DFT results

## MnHgSeTe (11$\bar{2}$0) (P3m1), 8.8 Å film
DFT-LDA results
remark: not the ground state
E$_{vac}$ − E$_{CBM}$: 4.8 eV

## chalcopyrite CuGaSe$_{2}$ (1 1 0), 7.9 Å film
PBE+D3(BJ) results
E$_{vac}$ − E$_{CBM}$: 3.9 eV
experiment: CuGaSe2 (I-42d): electron affinity 4 eV